Simulation summary

amorphous SiO2 with 4.1 OH/nm², reaction O-H* + Hf(NMe2)4 → O-Hf(NMe2)3* + HNMe2 (Hf(NMe2)4 = tetrakis(dimethylamido)hafnium) at a full inhibitor layer of (dimethylamino)dimethyl(octyl)silane (bound by SiMe2(nOct)(NMe2) + H* → SiC10H23* + C2H7N; 2.8 per nm²), less one molecule per cell,, 1.45 nm² supercell; r²SCAN+rVV10 (remark: one patch of a glass that a learned potential made; the reference layer relaxed to a lower form; the slab has a lower form); QTAIM charge of the reacting O atom at the transition state -1.52 e; QTAIM charge of the reacting H atom at the transition state 0.59 e; QTAIM charge of the reacting Hf atom at the transition state 2.42 e; QTAIM charge of the reacting N atom at the transition state -1.26 e
amorphous HfO2 with 6.7 OH/nm², reaction HfCl4 → HfCl3* + Cl* at a full inhibitor layer of dichlorodimethylsilane (bound by SiMe2Cl2 + H* → SiC2H6Cl* + HCl; 3.3 per nm²), less one molecule per cell,, 1.19 nm² supercell; r²SCAN+rVV10 (remark: an unconfirmed saddle; one patch of a glass that a learned potential made); QTAIM charge of the reacting O atom at the transition state -1.29 e; QTAIM charge of the reacting Cl atom at the transition state -0.70 e